- Al2BAs3 [P3m1], neutral Al vacancy (site 1 of 2), 24-atom cell: HSE calculated largest energy gap near the Fermi level 0.424 eV, calculated gap between the highest occupied and lowest unoccupied levels 0.000 eV
- ThGeO4 [I41/amd]: GGA-PBEsol G_VRH 54.67 GPa, VRH-averaged elastic modulus E 147.8 GPa, C11 290.8 GPa, C12 61.51 GPa, C13 118.1 GPa, C33 337.2 GPa